Computed values

Compound & Case & Method & Remark & Energy of molecular adsorption, with negative values meaning bound [eV] \\
\hline
clean Ru(0001) & bis(ethylcyclopentadienyl)ruthenium adsorbed on a full inhibitor layer of butylphosphonic acid (bound by BuPO3H2 → PC4H10O3* + ½ H2; 5.7 per nm²), 1.57 nm² cell & rev-vdW-DF2//r2SCAN+rVV10 & not checked against measurements; the reference layer relaxed to a lower form & -0.60 \\
a-Al₂O₃ slab with 7.2 surface OH per nm² & Mo(CO)6 adsorbed on a full inhibitor layer of acetic acid (bound by AcOH + OH* → C2H3O2* + H2O; 5.4 per nm²), less one molecule per cell,, 1.11 nm² cell & optB88-vdW//r2SCAN+rVV10 & not checked against measurements; one patch of a glass that a learned potential made; the reference layer relaxed to a lower form; the slab has a lower form & -0.88 \\
clean W(110) & (cyclopentadienyl)tris(dimethylamido)hafnium adsorbed on a full inhibitor layer of pyridine (bound by pyridine → C5H4N* + ½ H2; 4.7 per nm²), 1.48 nm² cell & rev-vdW-DF2//r2SCAN+rVV10 & not checked against measurements & -0.60 \\
a-SiO₂ slab with 4.1 surface OH per nm² & bis(acetylacetonato)dicarbonylruthenium adsorbed on a full inhibitor layer of (dimethylamino)trimethylsilane (bound by SiMe3(NMe2) + H* → SiC3H9* + C2H7N; 2.8 per nm²), less one molecule per cell,, 1.45 nm² cell & r2SCAN+rVV10 & not checked against measurements; crowded by its periodic images; one patch of a glass that a learned potential made; the slab has a lower form & -0.73 \\
clean TiN(100) & dicarbonyl(methylcyclopentadienyl)(nitrosyl)molybdenum adsorbed on a full inhibitor layer of acetic acid (bound by AcOH → C2H3O2* + ½ H2; 5.6 per nm²), 1.78 nm² cell & optB88-vdW//r2SCAN+rVV10 & not checked against measurements & -0.61 \\
clean Mo(110) & MoO2Cl2 adsorbed on a full inhibitor layer of butanoic acid (bound by nPrCOOH → C4H7O* + O* + ½ H2; 3.9 per nm²), less one molecule per cell,, 1.54 nm² cell & optB88-vdW//r2SCAN+rVV10 & not checked against measurements & -2.53 \\
amorphous WO3 with 4.1 OH per nm² (a model of tungsten's native oxide) & tetrakis(dimethylamido)hafnium adsorbed on a full inhibitor layer of trimethoxy(propyl)silane (bound by Si(nPr)(OMe)3 + H* → SiC5H13O2* + CH4O; 2.0 per nm²), 1.46 nm² cell & rev-vdW-DF2//r2SCAN+rVV10 & not checked against measurements; its electronic state is in doubt; may be too low, as electrons probably enter the slab's coarsely sampled conduction band; one patch of a glass that a learned potential made; the adsorbed precursor has a lower state, perhaps behind a barrier & -0.40 \\
clean Cu(111) & (cyclopentadienyl)tris(dimethylamido)hafnium adsorbed on a full inhibitor layer of diethyl sulfide (bound by Et2S → C4H9S* + ½ H2; 2.7 per nm²), 1.48 nm² cell & optB88-vdW//r2SCAN+rVV10 & not checked against measurements & -0.94 \\
NH₂/NH-terminated amorphous Si₃N₄ (4.3 NH₂/nm², 4.3 NH/nm²) & bis(ethylcyclopentadienyl)ruthenium adsorbed on a full inhibitor layer of butyltrihydroxysilane (bound by Si(nBu)(OH)3 + NH2* → SiC4H11O3* + NH3; 3.4 per nm²), less one molecule per cell,, 1.16 nm² cell & HSE06-D3(BJ)//r2SCAN+rVV10 & not checked against measurements; one patch of a glass that a learned potential made; the reference layer relaxed to a lower form; the slab has a lower form & -1.29 \\